{"formula": "reaction dmpd* + O* → CH3C(CH)CHC(CH2)CH3* + OH* on Ru(0001)", "case": "dmpd: 2,4-dimethylpentadienyl", "xc": "harmonic transition-state theory on optB88-vdW//rev-vdW-DF2", "remark": "the same calculation in rev-vdW-DF2 missed its lab check on barriers", "lg(kf/s⁻¹) at 200 °C, site-normalised, unit coverages": -1.6, "lg(kf/s⁻¹) at 300 °C, site-normalised, unit coverages": 1.0, "lg(kf/s⁻¹) at 400 °C, site-normalised, unit coverages": 2.8, "lg(k_rev/s⁻¹) at 300 °C, site-normalised, unit coverages": 3.4}